chalcopyrite CdSiAs2 (I-42d) by r²SCAN (remark: without LO-TO splitting) → highest optical phonon frequency at Γ 385 1/cm
HfZrSe3Te (P3m1) by rVV10 (remark: without LO-TO splitting) → highest optical phonon frequency at Γ 236 1/cm
GaAl3As2PSb (Cm) by PET-OMat-S (machine-learned potential) (remark: without LO-TO splitting) → highest optical phonon frequency at Γ 373 1/cm
Al5As2Bi3 (R3m) by PET-OMat-S (machine-learned potential) (remark: without LO-TO splitting) → highest optical phonon frequency at Γ 340 1/cm
MoRu (Pmma) by HSE06 (remark: without LO-TO splitting) → highest optical phonon frequency at Γ 206 1/cm
NiZnAl4 (I41/amd) by SevenNet-0 (machine-learned potential) (remark: without LO-TO splitting) → highest optical phonon frequency at Γ 338 1/cm
Ga4N3P (Cm) by PET-OMAD-S (machine-learned potential) (remark: without LO-TO splitting) → highest optical phonon frequency at Γ 590 1/cm
Cs2TeCl2Br4 (I4/mmm), on the lattice of Rb2TeCl2Br4 by PET-OMat-S (machine-learned potential) (remark: without LO-TO splitting) → highest optical phonon frequency at Γ 242 1/cm
RuB2 (Pmmn), +1% biaxial strain in the (100) plane by r²SCAN (remark: without LO-TO splitting) → highest optical phonon frequency at Γ 823 1/cm
VRh7 (Fm-3m) by GFN1-xTB (tight binding) (remark: without LO-TO splitting) → highest optical phonon frequency at Γ 242 1/cm
Ba2Ag2SeTeH2 (P4mm) by r²SCAN (remark: without LO-TO splitting) → highest optical phonon frequency at Γ 811 1/cm
In2AlGa3As6 (P1), on the lattice of In2AlGa3P6 by r²SCAN (remark: without LO-TO splitting) → highest optical phonon frequency at Γ 413 1/cm
InGa3As3N (Pm), +1.2% uniaxial strain along [001] by PET-MAD-S 1.6 (machine-learned potential) (remark: without LO-TO splitting) → highest optical phonon frequency at Γ 537 1/cm
WMo2S5Te (P3m1) by r2SCAN+D3(BJ) (remark: without LO-TO splitting) → highest optical phonon frequency at Γ 464 1/cm
BaMnGe (P4/nmm), -1% biaxial strain in the (100) plane by r²SCAN (remark: doubtful: this method may have relaxed the cell to another structure than the given one; without LO-TO splitting) → highest optical phonon frequency at Γ 211 1/cm
Na3Sr3AsSb2 (P-62m), on the lattice of Na3Ba3AsSb2 by PET-OMat-S (machine-learned potential) (remark: without LO-TO splitting) → highest optical phonon frequency at Γ 167 1/cm